DFT results

formula	case	method	remark	result
the reaction Ru(CH3)Cp(CO)2* → Ru(cyclo[CCHCHCHCH])(CH3)(CO)2* + H* on Ru(0001) precovered with 1.9 (Cp) per nm²	1.59 nm² cell	optB88-vdW//rev-vdW-DF2	the same calculation in rev-vdW-DF2 missed its lab check on clean surfaces' barriers; the clean surface's value is doubtful	transition-state energy relative to that on the clean surface, both referenced to the gas phase 0.04 eV
a-InGaZnO (In:Ga:Zn = 5:1:3)	O atom (bonded to 1 In, 1 Ga and 2 Zn; to 1 Ga and 2 Zn without the defect; 2.73 Å from the defect) at an O vacancy holding one H (charge +1; as H on metal; the missing O was bonded to 2 In and 2 Zn; nearest metals In at 1.9 Å, Zn at 2.0 Å, Zn at 2.4 Å, In at 2.6 Å and Ga at 3.5 Å)	r²SCAN	such values missed their lab check; a learned potential made the glass	electric quadrupole coupling constant C_Q of the O-17 nucleus 2.51 MHz; EFG tensor asymmetry 0.68
AlN	Sr_{Al} defect, total magnetic moment 3 μB for q = +2 and 2 μB for q = +1, metastable configuration at q = +1	HSE06 + one-dimensional multiphonon theory	the spin is unsure; the carrier changes its orbital on the way; such values missed their lab check badly, and real capture can be far faster	direct non-radiative multiphonon capture cross-section for holes at 300 K, defect initially in charge state +1 7.1e-20 cm²; direct non-radiative multiphonon capture cross-section for holes at 150 K, defect initially in charge state +1 4e-21 cm²; direct non-radiative multiphonon capture cross-section for holes at 450 K, defect initially in charge state +1 2.9e-19 cm²; hole capture coefficient C_p at 300 K by direct multiphonon capture, initial charge state +1 6.6e-13 cm³/s; E_a(σ_p) near 300 K, q = +1 before capture 0.10 eV
TiI4* on Al-terminated Al3Ti(110) precovered by CH3* at 7.1 nm⁻²	1.4 nm² surface supercell	rev-vdW-DF2	this method missed its lab check on clean surfaces; the layer has a lower arrangement that the search missed; the search may have missed a lower arrangement of the layer; the layer is metastable; it binds differently on the clean surface	weakening of adsorption relative to the clean surface (positive if weaker) 2.00 eV
a-Al2O3/a-InGaZn4O7 stack	Al atom (bonded to 5 O at 1.75 to 2.08 Å; bonded to the added O; 2.1 Å into the amorphous Al2O3 from the interface) at interstitial O (charge -2; 0.3 Å into the amorphous Al2O3 from the interface) in a stack	PBEsol ΔSCF on HSE06 geometries	atoms' shifts narrowly missed their lab check; one small model of the interface; includes a wider rearrangement of the stack; atoms move off their sites; the frozen core made Al's shifts 12% off in test molecules	Al 2p binding energy shift relative to the average inside the defect-free amorphous Al2O3 -0.52 eV; ΔE_init(Al 2p) relative to the mean binding energy inside defect-free a-Al2O3 -0.43 eV; core-hole relaxation contribution to the Al 2p chemical shift vs. the defect-free a-Al2O3 interior average -0.09 eV
added Rh atom in a-Ge2As3Se5	E_F halfway between the valence and conduction band edges	r²SCAN	not checked against measurements; a learned potential made the glass; no lower charge was tried; the guest binds to a flaw of the glass in some cells	stable charge state q -1 e
reaction MoH2(EtCp)2* → MoH(EtCp)2* + H* on Mo(110) precovered with 9.1 O per nm²	1.75 nm² surface supercell	harmonic transition-state theory on RPBE//rev-vdW-DF2	an adsorbate's ring lies on the surface, and has nearly left its metal; may be too fast, as any rise to the separated fragments isn't counted	base-10 logarithm of the forward reaction rate constant in s⁻¹ at 200 °C 9.5; base-10 logarithm of the forward reaction rate constant in s⁻¹ at 300 °C 10.1; base-10 logarithm of the forward reaction rate constant in s⁻¹ at 400 °C 10.5
free-standing rutile (P42/mnm) SnO2(110) slab with 6 cation layers	2×1, no adsorbates, 2 In_Sn + 1 V_O / 43 Å², dopants in the outermost cation layer	r2SCAN+rVV10	not checked against measurements	mean bond-vector displacement upon doping in cation plane 1 from the face nearest the dopants 0.41 Å; mean bond-vector displacement upon doping in cation plane 2 from the face nearest the dopants 0.05 Å; mean bond-vector displacement upon doping in cation plane 3 from the face nearest the dopants 0.02 Å; mean bond-vector displacement upon doping in cation plane 4 from the face nearest the dopants 0.01 Å; mean bond-vector displacement upon doping in cation plane 5 from the face nearest the dopants 0.01 Å; mean bond-vector displacement upon doping in cation plane 6 from the face nearest the dopants 0.01 Å
H loss from adsorbed NH3 to give NH2* and H* on the Al/Co termination of CoAl(110) after preadsorption of 3.3 I atoms nm⁻²	0.91 nm² surface supercell	r2SCAN+rVV10//rev-vdW-DF2	not checked against measurements; the slab's lower magnetic state isn't used	reaction energy with each species adsorbed separately -0.66 eV
Al2O3 (amorphous) on WSe2 (monolayer)	Al atom (bonded to 4 O at 1.71 to 1.89 Å; 1.7 Å from the defect's centre; 2.0 Å into the amorphous Al2O3 from the interface) at an O dangling bond (backed by two Al) (charge -1; 1.3 Å into the amorphous Al2O3 from the interface) in a stack	r2SCAN ΔSCF on HSE06+D3(BJ) geometries	atoms' shifts narrowly missed their lab check; one small model of the interface; the frozen core made Al's shifts 12% off in test molecules	E_B(Al 2p, with defect) − E_B(Al 2p, same atom without defect) -1.19 eV
freestanding monolayer h-BN	recoil ejection of N from the surface, 4.06 nm² slab at 0 K, outermost N with 3 bonds to substrate B, launched at 20.66 eV along the outward normal, single run	r2SCAN molecular dynamics	-	peak pull-back force F_max(N) 10.06 eV/Å; nitrogen height increase Δh at peak force 1.25 Å; off-normal flight angle at the point of N escape 10 deg; lateral KE of the ejected N as it comes clear 0.04 eV; total kinetic energy of the slab atoms at the moment the N comes clear 3.75 eV; max atomic displacement (slab atoms, at the time of N escape) 0.74 Å
nitrided SiO2 on Si(001)	O atom (bonded to 1 P at 1.63 Å and 1 Si at 1.63 Å with an angle of 126°; bonded to the added P; 4.4 Å into the amorphous SiO2 from the other interface) at a Si dangling bond (backed by three O) with P in place of the Si (charge 0; 5.9 Å into the amorphous SiO2 from the interface) in a stack	HSE06 ΔSCF	atoms' shifts narrowly missed their lab check; one small model of the interface	O 1s binding energy shift relative to the average inside the defect-free amorphous SiO2 -0.30 eV